DFT results

LDA run on monoclinic CdGaLiTe3 (space group Cm, No. 8) finished: hole effective mass m_h* harmonically averaged over directions = 0.272 m_0
PET-OMat-S+D3(BJ) (machine-learned potential) run on InGa5TlSb7 (space group R3m) finished: bulk modulus K = 46 GPa
HISS run on tetragonal ordered AgI0.25Cl0.25Br0.5 (space group I-4, No. 82) finished: stiffness matrix element C13 = 27.22 GPa, stiffness matrix element C33 = 31.27 GPa, stiffness matrix element C44 = 6.84 GPa, Poisson's ratio from the Hill-averaged bulk and shear moduli = 0.427, v_L (polycrystal) = 2.633 km/s, transverse elastic wave velocity in the polycrystal = 0.939 km/s
PBEsol run on stannite copper manganese tin selenide, (001) plane strained biaxially by +2% finished: electronic DOS in a window of about ±0.2 eV centered on the Fermi energy = 0.218 states/eV per atom, spin polarization near the Fermi level = 10.62 %, maximum local spin moment = 4.038 μ_B, elastic strain energy = 3.564 meV per atom, mean in-plane normal stress in the tension-positive convention = 1.242 GPa
PBEsol run on tetragonal AuGaSe2 (space group P42/m, No. 84), under biaxial strain of +2% in the (110) plane, other dimensions fixed finished: elastic strain energy = 2.590 meV per atom, mean in-plane normal stress in the tension-positive convention = 0.684 GPa
PBEsol run on ZnIn2Te4 (space group I-4) finished: V/N = 33 Å³ per atom
MACE-MPA-0+D3(BJ) (machine-learned potential) run on monoclinic H4Rb4S3Te (space group Cm, No. 8) finished: V/N = 25 Å³ per atom
r²SCAN run on Ti3Si (space group Pm-3n) finished: lattice parameter a = 4.985 Å, ρ = 4.603 g/cc, avg. NN distance r_NN = 2.566 Å
HSE06 run on tetragonal CuIr2Mg8Mn (space group P422, No. 89) (remark: not the ground state) finished: electronic DOS in a window of about ±0.4 eV centered on the Fermi energy = 0.331 states/eV per atom, spin polarization near the Fermi level = -7.41 %, maximum local spin moment = 4.441 μ_B
r²SCAN run on tetragonal CGa2Ti6 (space group P4/mmm, No. 123), -1% [001] uniaxial strain finished: average Poisson strain = 0.275 %
r²SCAN run on tetragonal AgGa2Zr (space group P4/mmm, No. 123) (remark: without LO-TO splitting) finished: maximum zone-center phonon frequency (no LO-TO splitting) = 222 cm-1
LDA run on orthorhombic CoN2Ti4Zn (space group Amm2, No. 38), under biaxial strain of +2.4% in the (010) plane, other dimensions fixed finished: electronic DOS in a window of about ±0.2 eV centered on the Fermi energy = 0.650 states/eV per atom